Calculated properties

antipolar orthorhombic (Pbca) HfO2, clamped to the polar phase's (111) plane at +3% biaxial strain, in its own lowest orientation | r2SCAN+rVV10 | effective coordination number of Hf: 6.8 | mean bond length of Hf: 2.155 Å | effective coordination number of O: 3.4 | mean bond length of O: 2.154 Å
clean Ru(0001) surface, reaction [CHO2]* + Hf(NMe2)4 → NMe2* + [CHO2]Hf(NMe2)3* (Hf(NMe2)4 = tetrakis(dimethylamido)hafnium) at a full inhibitor layer of HCOOH (bound by HCOOH → CHO2* + ½ H2; 7.6 per nm²), less one molecule per cell,, lateral cell area 1.57 nm², under 10 Pa of gas | transition-state theory on r2SCAN+rVV10 (remark: not checked against measurements; from a constrained structure, not a true saddle; the product can fall back, so it assumes a further step that takes 1 s; with estimated vibrations) | log10 of the net rate per site in s⁻¹, ignoring competing reactions (150 °C): -11.6 | log10 of the net rate per site in s⁻¹, ignoring competing reactions (250 °C): -10.7 | log10 of the net rate per site in s⁻¹, ignoring competing reactions (350 °C): -11.0
peroxide center from intrinsic hole trapping (q = +2) in InGaZnO4 quenched to the amorphous state at 3 K/ps, on atoms within a few Å of an O site at the VBM, initially bonded to Zn (1.86 Å), In (2.03 Å) and In (2.10 Å) | HISS (remark: a learned potential made the glass; not checked against measurements, and a related check on crystals missed; a single hole may be bound too weakly; one site in one model) | effective correlation energy U: -1.51 eV
SiO2 (amorphous, dried, strained and exposed Si, free OH: 1.4/nm²), surface Si atom (bonded to 4 O and H; 1.5 Å below the adsorbate-free surface's top heavy atom) beside intact adsorbed SiHMe3, adsorbed at a surface density of 0.69 × 10¹⁴ per cm² | HSE06 ΔSCF on r2SCAN+rVV10 geometries (remark: its lab check passed, but had no case like this; one small patch, and a learned potential made the glass; the surface is metastable, as it has a lower form; at best metastable, as a reacted form is lower) | core-level Si 2p3/2 binding energy (from the vacuum level of the adsorbate-free surface, calibrated to one measured line): 109.40 eV | core-level Si 2p3/2 binding-energy shift (relative to the substrate's own line): 0.55 eV
amorphous In-Ga-Zn oxide (In:Ga:Zn = 5:1:6), Ga atom (bonded to 5 O; 3.08 Å from the defect) at interstitial H (charge -1; as H on metal; nearest metals Zn at 1.6 Å, In at 2.0 Å, Zn at 3.0 Å, Ga at 3.1 Å and Zn at 3.2 Å) | HSE06 on r2SCAN geometries (remark: such values missed their lab check; a learned potential made the glass; usually not the lowest form at this charge; the sign means little, as η is near 1) | quadrupole coupling C_Q of ⁷¹Ga: -14.5 MHz
amorphous Si3N4 film surface with NH2 and NH site densities of 4.3 and 4.3 nm⁻², respectively, reaction [C5H7O2]* + Mo(NtBu)2(NMe2)2 → NMe2* + [C5H7O2]Mo(NtBu)2(NMe2) (Mo(NtBu)2(NMe2)2 = bis(tert-butylimido)bis(dimethylamido)molybdenum) at a full inhibitor layer of acetylacetone (enol) (bound by Hacac + NH2* → C5H7O2* + NH3; 3.4 per nm²), lateral cell area 1.16 nm², under 10 Pa of gas | transition-state theory on r2SCAN+rVV10 (remark: not checked against measurements; from a constrained structure, not a true saddle; its edge-sharing tetrahedra may be unusually reactive; one patch of a glass that a learned potential made; the slab has a lower form; with estimated vibrations) | log10 of the reaction probability per collision (250 °C): -55.3
Si(100)-(2×1), with one H on each dimer atom, reaction Si-H* + TiBr4 → Si-TiBr3* + HBr, 1.18 nm² cell | rev-vdW-DF2//r2SCAN+rVV10 (remark: r2SCAN+rVV10 missed its lab check on barriers) | activation barrier (from the adsorbed state): 1.57 eV | transition-state energy (relative to the separated reactants): 1.20 eV
clean Mo(110) surface, reaction MoO2Cl2 → MoOCl2* + O* at a full inhibitor layer of phenol (bound by phenol → C6H5O* + ½ H2; 2.6 per nm²), lateral cell area 1.54 nm², under 10 Pa of gas | transition-state theory on rev-vdW-DF2//r2SCAN+rVV10 (remark: not checked against measurements; from a constrained structure, not a true saddle; with estimated vibrations) | Arrhenius activation energy of the reaction from the adsorbed state (400 °C): 0.20 eV | log10 of the rate constant of the reaction from the adsorbed state in s⁻¹ (400 °C): 11.7 | log10 of the reverse rate constant in s⁻¹ (400 °C): 7.3 | log10 of the forward rate per site in s⁻¹, ignoring the reverse reaction (400 °C): 1.5
amorphous In-Ga-Zn oxide (In:Ga:Zn = 1:1:2), O atom (bonded to 1 Ga and 2 Zn; 3.87 Å from the defect) at interstitial H (charge +1; as a hydroxyl; nearest metals Zn at 2.6 Å, In at 2.6 Å, In at 2.8 Å, Zn at 2.8 Å and Ga at 3.0 Å) | LAK on r2SCAN geometries (remark: such values missed their lab check; a learned potential made the glass) | quadrupole coupling C_Q of ¹⁷O: 4.68 MHz
oxygen interstitial defect in a-In-Zn-O, In/Zn = 5/1, where the defect of charge 0 is a peroxide species, each O coordinated to Zn and In, the first at 1.95 and 2.36 Å, the second at 2.12 and 2.15 Å, respectively | DD-PBE0 (remark: a learned potential made the glass; not checked against measurements, and a related check on crystals missed; a single hole may be bound too weakly; one site in one model) | transition level below conduction band (0/-1): -0.13 eV | transition level below conduction band (-1/-2): 1.30 eV | transition level above valence band (0/-1): 2.68 eV | transition level above valence band (-1/-2): 1.24 eV
the gas-phase reaction SiI3OC(CH3)(CHC(CH3)(O)) → CH3C(O)CHCCH2 + SiI3OH | ωB97M-V//PBE0-D3(BJ) (remark: not checked against measurements) | reaction enthalpy at 298 K: 134.6 kJ/mol
CuAl2 (copper dialuminide) (space group I4/mcm, tetragonal), Cl interstitial (Cl_{i}), in equilibrium with HCl and H2 at 1 bar each, compound phases excluded | RPBE on rescaled r2SCAN geometries (remark: not checked against measurements) | log10 of the solubility in Cl atoms per host atom (100 °C): -35.8 | log10 of the solubility in Cl atoms per host atom (400 °C): -22.3 | log10 of the solubility in Cl atoms per host atom (800 °C): -15.9
gaseous RuF(NH2), name: amidofluororuthenium | ωB97M-V//ωB97X-D3(BJ) (remark: spin-contaminated) | N 2p share of the orbital emptied by vertical ionization: 78 % | Ru 4d share of the orbital emptied by vertical ionization: 18 % | root-mean-square radius of the orbital emptied by vertical ionization: 1.4 Å
gas-phase ion-pair dissociation e⁻ + GeF(NH2) → Ge(NH2)⁺ + F⁻ + e⁻ | CCSD(T)//ωB97X-D3(BJ) (remark: not checked against measurements) | thermochemical threshold energy at 0 K: 9.02 eV